When F7GeLu (P21) is calculated with HSE06, on the structure from r2SCAN, of the electrons alone, at long wavelengths, the refractive index in HSE06 is 1.468 and the birefringence in HSE06 is 0.009.